Computed values

Compound & Symmetry & System & Method & Remark & Result \\
\hline
F-decorated (10-11)[1-210] symmetric tilt grain boundary in hcp Ru & - & substituting for Ru, 7.6 solute atoms per nm² & r²SCAN & the solute changed the boundary's structure & smallest distance between an fluorine atom and any ruthenium atom 2.16 Å; shortest F–F interatomic distance 2.70 Å; Bader charge of the F solute -0.70 e; extra boundary-normal displacement of the grains compared with the clean boundary (positive = expansion) -0.10 Å \\
ruthenium monosilicide (RuSi) & Pm-3m & F trapped at a vacancy of Si, F next to 8 Ru and 6 Si & r²SCAN & - & closest F-Ru contact 2.62 Å; closest F-Si contact 2.87 Å; F offset from the closest perfect-lattice Si position (a vacancy) 0.00 Å \\